Calculated properties

## AuCu4Si (space group C2/m), neutral Si vacancy, 24-atom cell
HSE06 results
remark: doubtful
mean density of states in a window of roughly ±0.4 eV centred on E_F: 0.223 states/eV per atom

## HfZrRuRh (space group No. 216), neutral V_{Hf} center, 32-atom cell
PBEsol results
mean density of states in a window of roughly ±0.4 eV centred on E_F: 0.662 states/eV per atom

## HfPd2In (space group No. 123), Ag_{In} center, under +1.6% of biaxial strain in the (001) plane (on the ordered crystal's own axes), 10% Ag
HSE06 results
mean density of states in a window of roughly ±0.4 eV centred on E_F: 0.364 states/eV per atom

## MnAl12 (space group Im-3)
LDA results
mean density of states in a window of roughly ±0.4 eV centred on E_F: 0.314 states/eV per atom

## ZrFe4Ge2 (space group P42/mnm)
HISS results
mean density of states in a window of roughly ±0.4 eV centred on E_F: 0.319 states/eV per atom
electron spin polarization in an energy window around E_F: -41.32 %
highest spin moment of any atom: 3.142 μ_B

## Zr4NbCN4 (space group Cm), neutral Zr vacancy (site 1 of 4), 30-atom cell
r²SCAN+SOC results
mean density of states in a window of roughly ±0.4 eV centred on E_F: 0.255 states/eV per atom

## La2Ir3PtSn4 (space group No. 115)
r2SCAN results
mean density of states in a window of roughly ±0.4 eV centred on E_F: 0.611 states/eV per atom

## CaPtPdGa2 (space group No. 129)
AM05 results
mean density of states in a window of roughly ±0.4 eV centred on E_F: 0.478 states/eV per atom

## EuRu2Si2 (space group I4/mmm)
PBEsol+SOC results
mean density of states in a window of roughly ±0.4 eV centred on E_F: 1.512 states/eV per atom
highest spin moment of any atom: 6.369 μ_B
maximum on-site orbital magnetic moment (absolute value): 0.540 μ_B

## V4AgGaC2 (space group No. 187), P_{C} center, 1 in 8
HSE06 results
mean density of states in a window of roughly ±0.4 eV centred on E_F: 0.444 states/eV per atom

## RuCo3Si4 (space group No. 123), neutral Ru_{Co} center (site 2 of 2), 32-atom cell
r2SCAN results
mean density of states in a window of roughly ±0.4 eV centred on E_F: 0.604 states/eV per atom

## TaWCr2 (space group No. 123), neutral V_{Cr} center, 32-atom cell
r²SCAN+rVV10 results
mean density of states in a window of roughly ±0.4 eV centred on E_F: 0.690 states/eV per atom

## LaAl2C2 (space group No. 164), neutral V_{La} center, 30-atom cell
PBEsol results
mean density of states in a window of roughly ±0.4 eV centred on E_F: 0.181 states/eV per atom

## Pt6AuIn (space group P4/mmm), Ag substituting for Pt (next to 4 Au and 8 Pt), 1 in 24
PBEsol results
mean density of states in a window of roughly ±0.4 eV centred on E_F: 0.845 states/eV per atom

## Hf5TaC2 (space group No. 156), neutral H_{i} center, 32-atom cell
HISS results
mean density of states in a window of roughly ±0.4 eV centred on E_F: 0.485 states/eV per atom

## BaPd3Ga2 (space group No. 191), Cd_{Ga} center, 1 in 12
OFR2 results
mean density of states in a window of roughly ±0.4 eV centred on E_F: 0.321 states/eV per atom

## Y3PtAu2In3 (space group P31m)
r²SCAN+D3(BJ)-ATM results
mean density of states in a window of roughly ±0.4 eV centred on E_F: 0.472 states/eV per atom

## Ca8As5Se (space group No. 82), neutral V_{Ca} center (site 1 of 2), 28-atom cell
r2SCAN results
mean density of states in a window of roughly ±0.4 eV centred on E_F: 0.448 states/eV per atom

## Zr6GeSb2 (space group No. 157), neutral V_{Sb} center, 27-atom cell
vdW-DF-C09 results
mean density of states in a window of roughly ±0.4 eV centred on E_F: 0.694 states/eV per atom

## A15 Mo3Pt (space group No. 223)
vdW-DF-cx results
mean density of states in a window of roughly ±0.4 eV centred on E_F: 1.023 states/eV per atom

## Ag6InGa8 (space group No. 148), neutral V_{Ag} center, 30-atom cell
PBEsol results
mean density of states in a window of roughly ±0.4 eV centred on E_F: 0.299 states/eV per atom

## MoPd2Au2 (space group No. 164), neutral V_{Mo} center, 35-atom cell
r2SCAN results
mean density of states in a window of roughly ±0.4 eV centred on E_F: 0.546 states/eV per atom

## Pt3Se4 (space group R-3m)
LDA results
mean density of states in a window of roughly ±0.4 eV centred on E_F: 0.340 states/eV per atom

## Zr3Fe2Cu (space group No. 123)
r2SCAN results
remark: doubtful: the average over energy may be far from the value at the Fermi level itself, and can even change the other way
mean density of states in a window of roughly ±0.4 eV centred on E_F: 0.663 states/eV per atom

## VMo5Ge2 (space group No. 115), neutral vanadium-on-Mo antisite defect (next to 4 Ge, 8 Mo and 2 V), 32-atom cell
PBEsol results
mean density of states in a window of roughly ±0.4 eV centred on E_F: 0.509 states/eV per atom

## MgAu5As (space group No. 123), Zn_{Au} center (10-fold site), 1 in 20
r²SCAN+rVV10 results
mean density of states in a window of roughly ±0.4 eV centred on E_F: 0.339 states/eV per atom

## Na2PdNiO4 (space group No. 10), Cu_{Pd} center, 25% Cu
PBEsol+SOC results
mean density of states in a window of roughly ±0.4 eV centred on E_F: 0.323 states/eV per atom
total spin magnetic moment of the cell: 8.321 μ_B
highest spin moment of any atom: 1.267 μ_B
maximum on-site orbital magnetic moment (absolute value): 0.102 μ_B

## TaPtSSe3 (space group P3m1), Cl substituting for Se (site 3 of 3), 1 in 12
rVV10 results
mean density of states in a window of roughly ±0.4 eV centred on E_F: 0.466 states/eV per atom

## Mo2ReSnS8 (space group No. 8), Sb_{Mo} center, 1 in 4
r²SCAN+rVV10 results
mean density of states in a window of roughly ±0.4 eV centred on E_F: 0.213 states/eV per atom

## W2TiSi2C5 (space group No. 160), Ge_{Si} center (site 2 of 2), 1 in 8
r2SCAN results
mean density of states in a window of roughly ±0.4 eV centred on E_F: 0.361 states/eV per atom

## ScCuGa2 (space group No. 123)
PBEsol results
mean density of states in a window of roughly ±0.4 eV centred on E_F: 0.492 states/eV per atom

## cubic Laves phase NbCr2, Hf_{Nb} center, 1 in 8
HSE06 results
mean density of states in a window of roughly ±0.4 eV centred on E_F: 0.593 states/eV per atom